Simulation summary

Sc10GaO9 [No. 166] was studied in PBE, where its average volume per atom equals 12.0 Å³ per atom.
P2S2Br4 [P1] was studied in r²SCAN+D4, where its average volume per atom equals 32.0 Å³ per atom.
MnPbAs [No. 129] was studied in PBE, where its average volume per atom equals 22.1 Å³ per atom.
Within r²SCAN+rVV10, Ba2CdO2S [R3m] is found to have an average volume per atom of 22.8 Å³ per atom.
Ta5PtB3 [No. 63] was studied in PBE, where its average volume per atom equals 13.4 Å³ per atom.
Within PBE, TbMg7 [No. 229] is found to have an average volume per atom of 24.4 Å³ per atom.
RhAsTe [No. 198] was studied in r2SCAN, where its average volume per atom equals 19.9 Å³ per atom.
Au2BeGa2 [No. 164] was studied in r2SCAN, where its average volume per atom equals 16.4 Å³ per atom.